* AuGaBi2 [P3m1]: PBE energy of formation 0.13 eV/atom
* NbFe₆Ge₆ [P6/mmm, hexagonal]: PBE energy of formation -0.18 eV/atom
* CdMnSeTe [Cm, monoclinic]: PBEsol energy of formation -0.27 eV/atom
* ordered Hf₀.₅Zr₀.₅WO₄ [C222, orthorhombic]: SCAN (remark: doubtful: it includes the strain energy of another functional's geometry) energy of formation -2.67 eV/atom
* Al₅Co₂MnPtNi [Pm, monoclinic]: PBE (remark: doubtful: it includes the strain energy of another functional's geometry) energy of formation -0.56 eV/atom
* Ge2Bi2STe4 [Cm]: PET-OMAD-S (machine-learned potential) energy of formation -0.11 eV/atom
* SrNb2C2 [P2/m]: r2SCAN energy of formation -0.03 eV/atom
* MgSnV₂O₈ [Amm2, orthorhombic]: PBE energy of formation -1.92 eV/atom
* NaBiS₂ [Cccm, orthorhombic]: r2SCAN+D3(BJ) energy of formation -0.96 eV/atom
* CoNiSi₄ [R3̄m, rhombohedral]: LAK (remark: doubtful: it includes the strain energy of another functional's geometry) energy of formation -0.22 eV/atom
* Cu3In2AlO6 [C2/m]: PBE (remark: doubtful: it includes the strain energy of another functional's geometry) energy of formation -1.33 eV/atom
* SnNbH4 [R-3m]: PBE (remark: doubtful: it includes the strain energy of another functional's geometry) energy of formation 0.21 eV/atom
* Y2AlN3 [C2/m]: PBE energy of formation -1.24 eV/atom
* W₆IrPt [P4/mmm, tetragonal]: r2SCAN (remark: doubtful: it includes the strain energy of another functional's geometry) energy of formation 0.06 eV/atom
* InAl₂BN₄ [P3m1, trigonal]: LDA energy of formation -0.95 eV/atom
* Fe₅Co₄Ni [P4/mmm, tetragonal]: PBEsol energy of formation 0.00 eV/atom